Within hybrid DFT (HSE06), Zn₂SnSe₄ (I-4, no. 82) (3 GPa) is found to have a computed band gap E_g of 1.83 eV.

Within evGW@r2SCAN, magnesium metastannate (MgSnO₃) (C2/m, no. 12) is found to have a computed band gap E_g of 5.03 eV. Measurements on MgSnO3 (phase not stated) find an optical gap of 3.38 eV (film, direct allowed, spray-deposited from 1:1 Mg:Sn solution, annealed at 500 C, Tauc plot).

Within HSE03, Ta2CN (P3m1) is found to have a computed band gap E_g of 0.00 eV.

NbSe₂I₂ (C2/m, no. 12) was studied in DFT-LDA, where its computed band gap E_g equals 0.76 eV.

Cs₃La₃Te₅S (Cm, no. 8) was studied in hybrid DFT (HSE06), where its computed band gap E_g equals 2.44 eV.

Ba₂AsI (R-3m, no. 166) was studied in r2SCAN0, where its computed band gap E_g equals 2.71 eV.

ordered BiSBr₀.₅I₀.₂₅Cl₀.₂₅ (Fmm2, no. 42) was studied in SCAN+rVV10, where its computed band gap E_g equals 1.46 eV.

Cd2Si2P3Bi (C2) was studied in TASK, where its computed band gap E_g equals 1.38 eV.

Within DFT (PBEsol), RhCo₂Al₄ (R-3m, no. 166) is found to have a computed band gap E_g of 0.00 eV.

Within DFT (r2SCAN), CsCuS (Cmcm, no. 63) (uniaxial [010] strain of +2.4%, laterally clamped) is found to have a computed band gap E_g of 1.80 eV.

BaRhAs2 (R-3m) was studied in hybrid DFT (HSE06), where its computed band gap E_g equals 0.00 eV.

Within r2SCAN+rVV10, Sc₄BS₃ (Cmmm, no. 65) is found to have a computed band gap E_g of 0.00 eV.

Within HISS, ordered ZrPtSTe₂.₅Se₀.₅ (Cm, no. 8) is found to have a computed band gap E_g of 0.00 eV.

Within HISS, rubidium tellurite (Rb₂TeO₃) (P321, no. 150) is found to have a computed band gap E_g of 5.32 eV.

Within hybrid DFT (HSE06), Y4Te3 (R-3m) is found to have a computed band gap E_g of 0.00 eV.

Within hybrid DFT (HSE06), In₆GaPAs₆ (R3m, no. 160) is found to have a computed band gap E_g of 0.29 eV.